evGW0@r²SCAN run on CaY₂SnO₆ in R3, +4.5% biaxial strain in the (10-10) plane finished: computed smallest direct gap = 5.459 eV
DD-r²SCANH run on zirconium germanate in I4₁/amd, +1% biaxial strain in the (001) plane, other dimensions held finished: computed band gap = 7.28 eV
DFT-LDA run on Zr₂CN in P4mm finished: density of states within about 0.4 eV of the Fermi level = 0.263 states/eV per atom
DFT (PBEsol) run on Fr2LuAgBr6 in Fm-3m finished: static permittivity = 10.5
DFT (r2SCAN) run on CaSnTe2 in P4/mmm finished: energy of formation = -1.09 eV/atom
DFT (r2SCAN) run on Sc4HfZrN4 in C2/m finished: density of states within about 0.4 eV of the Fermi level = 0.452 states/eV per atom, highest zone-centre vibration of the computed cell = 532.6 cm⁻¹, energy of mixing from Sc2ZrN2 and Sc2HfN2 in the Immm structure = -0.615 meV/atom
MS2 run on Sc₂Ag₃ in I4/mmm, at 2.5 GPa finished: density of states within about 0.2 eV of the Fermi level = 0.600 states/eV per atom
DFT (PBEsol) run on InN in F-43m, +1.2% uniaxial strain along [111] finished: computed band gap = 0.00 eV; vs measured: unstrained InN (zincblende, F-43m): band gap = 0.61 eV (direct)
DFT (PBEsol) run on cesium hexafluoroosmate(V) in R3̄m finished: volume = 18.8 Å³/atom
MACE-MPA-0 (machine-learned potential) run on NbVFe in Imma finished: volume = 14.2 Å³/atom
DFT (PBEsol) run on NbB2 in I41/amd finished: density of states within about 0.2 eV of the Fermi level = 0.329 states/eV per atom, Drude plasma energy (mean over directions) = 8.164 eV, Drude plasma energy (in the basal plane) = 8.268 eV, Drude plasma energy (along c) = 7.952 eV, resistivity times mean free path, ρλ (mean over directions) = 6.233 10⁻¹⁶ Ω m², resistivity times mean free path, ρλ (in the basal plane) = 6.088 10⁻¹⁶ Ω m²
DFT (r2SCAN) run on FrPdH₂ in Cmcm finished: energy of formation = -0.30 eV/atom